Computed values

Crystal	Space group	experiment	Functional	ΔHf [eV per atom]
LiH3F4	R3	-	r²SCAN	-2.01
Cu₃InPd₄	P4/nmm	-	r²SCAN	-0.28
CsPdTe₂	C2/m	-	r²SCAN+rVV10	-0.73
Ge₂Sb₂Se₃Te₂	P-3m1	-	vdW-DF-cx	-0.20
B₂LiRu₂	P4/mbm	-	GGA-PBEsol	-0.34
IInTe	P2₁/c	-	optB86b-vdW	-0.38
K4RhPdC4	P-3m1	-	r²SCAN+rVV10	0.12
Sr4Ti5P2O9	P4/mmm	-	r²SCAN	-2.90
AgCl₆Nb	P312	-	r²SCAN+rVV10	-1.32
Cs₂NaS₄Sb	I-42m	-	r²SCAN+rVV10	-1.04
KS₂Y	R-3m	-	r²SCAN+rVV10	-2.21
ThZnAs2	P3m1	-	HSE	-0.84
CuSe	P-6m2	CuSe (P63/mmc): formation enthalpy = -39.5 kJ/mol (298 K)	r²SCAN+rVV10	-0.16
KLa2Ta3O11	P321	-	r²SCAN	-3.24
In₃Li₂	P4/nmm	-	r²SCAN	-0.28
SrTaF7	P21/m	-	r²SCAN	-3.83